Calculated properties

Within r2SCAN, a (10-10)-oriented surface of hexagonal AgAsCa (P-62m) (half a layer of AgAsCa termination above Ag) is found to have a surface energy of 0.96 J/m2. Within r2SCAN with HSE06 band edges, Ti on Mg's site in LiNbO3-type MgTiO3 (R3c) is found to have a zero phonon line (hole capture at charge +1) of 3.84 eV, a relaxation energy (hole capture at charge +1) of 0.65 eV, a mean phonon energy (hole capture at charge +1) of 81 meV, a lower bound on the Huang Rhys factor (hole capture at charge +1) of 8.0, a classical barrier to nonradiative capture (hole capture at charge +1) of 3.89 eV and an emission peak if radiative (hole capture at charge +1) of 3.19 eV. Within r2SCAN with HSE06 band edges, Ba vacancy in BaSr2GaO4F (I4/mcm) is found to have a zero phonon line (electron capture at charge -1) of 4.31 eV, a relaxation energy (electron capture at charge -1) of 1.28 eV, a mean phonon energy (electron capture at charge -1) of 51 meV, a lower bound on the Huang Rhys factor (electron capture at charge -1) of 25.0, a classical barrier to nonradiative capture (electron capture at charge -1) of 1.79 eV and an emission peak if radiative (electron capture at charge -1) of 3.03 eV. The (100) surface of Na2PdCl4 (P4/ncc) (ending in Cl over Na, from the bulk band edges) was studied in HSE06, where its ionization energy equals 6.34 eV. A (011)-oriented surface of monoclinic HgC<sub>4</sub>N<sub>3</sub>H<sub>5</sub>Cl<sub>2</sub> (P2<sub>1</sub>/m) (H (out of NH<sub>2</sub>) termination above H (out of HCl<sub>2</sub>), 2 C (out of C<sub>3</sub>N), CNH (out of HgC<sub>2</sub>N<sub>2</sub>H<sub>2</sub>), CN (out of C<sub>3</sub>N), Cl (out of HCl<sub>2</sub>), NH (out of NH<sub>2</sub>) and H, from the bulk band edges) was studied in HSE06, where its electron affinity equals 2.34 eV. A Cl substitutional on O (Cl<sub>O</sub>) in hexagonal AlInO<sub>3</sub> (P6<sub>3</sub>/mmc) (site 4f at 1/3 2/3 0.09) was studied in r2SCAN with HSE06 band edges, where its transition level above valence band (+1/0) equals 4.01 eV and its transition level below conduction band (+1/0) equals 0.04 eV. Interstitial W in La2WO6 (Pmn21) was studied in HSE06, where its transition level above valence band (+6/+5) equals 1.97 eV, its transition level below conduction band (+6/+5) equals 2.37 eV, its transition level above valence band (+3/+2) equals 3.06 eV, its transition level below conduction band (+3/+2) equals 1.28 eV, its transition level above valence band (+2/+1) equals 3.67 eV and its transition level below conduction band (+2/+1) equals 0.67 eV. A (01-12)-oriented surface of rhombohedral CaFe<sub>2</sub>O<sub>24</sub>P<sub>6</sub>Ti<sub>2</sub> (R3) (CaO (out of CaO<sub>3</sub>) termination above O, from the bulk band edges) was studied in HSE06, where its ionization energy equals 8.78 eV. Within r2SCAN, a (0001)-oriented surface of rhombohedral Al<sub>3</sub>HfRh<sub>4</sub> (R-3m) (half a layer of Rh termination above Al, Rh, Al, Rh and Hf) is found to have a work function of 4.86 eV. A F substitutional on S (F<sub>S</sub>) in tetragonal BeCd<sub>4</sub>S<sub>5</sub> (I-4) (site 8g at 0.08 0.82 0.79, in the growth that favours it most) was studied in r2SCAN with HSE06 band edges (remark: further charges may be stable), where its formation energy with Fermi level at valence band top (charge +1) equals -0.09 eV and its formation energy with Fermi level at valence band top (charge -1) equals 3.78 eV. A Ca substitutional on Hf next to an Y substitutional on Hf (Ca<sub>Hf</sub>–Y<sub>Hf</sub>) in m-hafnia was studied in HSE06 (remark: the host may rearrange around Ca_Hf–Y_Hf(-1)), where its net spin moment (charge -1) equals 0 μB. A Zr vacancy defect (Vac<sub>Zr</sub>) in monoclinic N<sub>2</sub>O<sub>3</sub>Zr<sub>3</sub> (Cm) (site 2a at 0 0 0) was studied in HSE06, where its transition level above valence band (+2/+1) equals 0.91 eV and its transition level below conduction band (+2/+1) equals 2.97 eV.